DFT results

With DFT-r2SCAN, we obtain for monoclinic In5P4Sb (space group Cm) (+3% uniaxial strain along [100], other dimensions held) (remark: without LO-TO splitting) a maximum zone-center phonon frequency (no LO-TO splitting) of 315 cm-1.

With DFT (LDA), we obtain for rhombohedral Ca2BN2H (space group R-3m) an electron effective mass m* of 1.74 m₀.

With DFT (LDA), we obtain for tetragonal Cs2K2OI2 (space group I4/mmm) a bulk modulus B0 of 17 GPa.

Calculations on orthorhombic Hf2TiGeO8 (space group C222) with RS-DDH yield a calculated band-gap energy of 5.08 eV.

Calculations on BaAlAs2O8 (space group P-3m1) with MACE-MPA-0 (machine-learned potential) yield an elastic stiffness constant C44 of 20.24 GPa, a Poisson's ratio (Voigt–Reuss–Hill average) of 0.315, a longitudinal acoustic velocity (polycrystalline average) of 5.251 km/s, an isotropic aggregate VS of 2.729 km/s and a θD^el of 363.0 K.

With DFT (LDA), we obtain for Rb2I2BrCl (space group Cm) (+1.12% shear strain between [001] and [010]) a calculated direct gap Eg,dir of 1.790 eV.

Calculations on tetragonal NaK2AgO2 (space group I4/mmm) with DFT-r2SCAN yield a density ρ of 3.151 g/cm3, a mean nearest-neighbor separation of 2.284 angstrom, a length of lattice vector a of 5.526 angstrom, a unit-cell edge length c of 8.322 angstrom and a mean distance d_avg of the 2 nearest atoms from the Na site of 2.154 angstrom.

Calculations on tetragonal MgLaAg2Al (space group I-4m2) with PET-OMat-S (machine-learned potential) yield a lowest ω_opt(Γ) (< 0 if imaginary) of 74.17 cm-1.

Calculations on trigonal TaW4Mo (space group P-3m1) with WC yield a N(E) within ~0.2 eV of EF of 0.389 states/eV per atom.

With DFT-PBEsol, we obtain for cubic chromium monogermanide (CrGe) (space group P213) (+1.5% biaxial strain in the (001) plane, other dimensions held) a calculated band-gap energy of 0.00 eV.

With DFT-HSE06, we obtain for hexagonal WTaCu2 (space group P-6m2) (remark: without LO-TO splitting) a maximum zone-center phonon frequency (no LO-TO splitting) of 211 cm-1.

Calculations on rhombohedral In3Al4P4As3 (space group R3m) (at 3 GPa) with DFT-r2SCAN yield a calculated band-gap energy of 1.13 eV.

With DFT-PBEsol, we obtain for tetragonal CuIn2AsS2 (space group I-4m2) a bulk modulus B0 of 67 GPa.

With r2SCAN+D3(BJ), we obtain for orthorhombic ScGaTe3 (space group Cmc21) a lowest ω_opt(Γ) (< 0 if imaginary) of 34.37 cm-1.

Calculations on cubic HfPdAgAl (space group F-43m) with DFT-PBEsol yield a bulk resistivity at room temperature of 41.4 μΩ-cm.

With DFT-HSE06, we obtain for trigonal MgHgSe2 (space group P3m1) (remark: without LO-TO splitting) a maximum zone-center phonon frequency (no LO-TO splitting) of 296 cm-1.

Calculations on Ag3Al (space group Pmm2) (on the lattice of Ag3In) with MS-B86bl (remark: doubtful: the cells may differ in a second way, such as a distortion that only some of them made, so their differences needn't come from the stated change) yield a mean magnitude of the group velocity on the Fermi surface of 9.835 10⁵ m/s.

With DFT-r2SCAN, we obtain for hexagonal SrAuAs (space group P63/mmc) a volume per atom of 24.9 Å3/atom.

Calculations on Na4ZnAs2 (space group R-3m) with AK13 yield a mh* (harmonic average over directions) of 1.402 m₀.

Calculations on orthorhombic Ti4N4At3Br (space group Fmm2) with rVV10 yield a bulk modulus B0 of 47 GPa.

Calculations on SrCaNBr (space group P-3m1) with DFT (LDA) yield an E_form of -1.92 eV atom⁻¹.

With PET-OMAD-S (machine-learned potential), we obtain for triclinic BaSr3N4Cl2 (space group P1) a G_VRH of 22.05 GPa, a Young's modulus (Voigt–Reuss–Hill average) of 56.22 GPa, a highest Γ-point phonon frequency of the simulation cell of 1297 cm-1, a ΔH_mix relative to Sr2N2Cl (C2/c) and Ba2N2Cl (C2/c) of 7.506 meV/atom, a Poisson's ratio (Voigt–Reuss–Hill average) of 0.275 and a longitudinal acoustic velocity (polycrystalline average) of 4.046 km/s.

Calculations on hexagonal Ir2Si (space group P-62m) with HISS yield a volume per atom of 13.6 Å3/atom.

With r2SCAN+rVV10, we obtain for orthorhombic LaYW2N6 (space group Amm2) (remark: doubtful: it includes the strain energy of another functional's geometry) an E_form of -1.21 eV atom⁻¹.

With OFR2, we obtain for cubic RuAl2 (space group Fm-3m) a N(E) within ~0.2 eV of EF of 0.412 states/eV per atom and a mean magnitude of the group velocity on the Fermi surface of 7.595 10⁵ m/s.

With DFT-HSE06, we obtain for monoclinic RbTl2CO3F (space group P21/m) an E_form of -1.54 eV atom⁻¹.

With DFT-r2SCAN, we obtain for rhombohedral MgPb3SnSe5 (space group R3m) (on the lattice of MgPb3SnS5) a N(E) within ~0.2 eV of EF of 0.019 states/eV per atom.

With DFT-HSE06, we obtain for CsMg4PAs2 (space group P4/mmm) (+2% biaxial strain in the (100) plane, other dimensions held) a lowest ω_opt(Γ) (< 0 if imaginary) of 29.53 cm-1.

With DFT-r2SCAN, we obtain for rhombohedral GaAlN2 (space group R3m) a static k value of 8.9.

Calculations on Nb2SbAu9 (space group P-3m1) with DFT (LDA) yield a calculated band-gap energy of 0.00 eV.

With DFT-HSE06, we obtain for trigonal BeZn2SeTe2 (space group P3m1) a calculated band-gap energy of 1.88 eV.

Calculations on tetragonal Sc2IrAg (space group P4/mmm) with OFR2 yield an E_form of -0.69 eV atom⁻¹.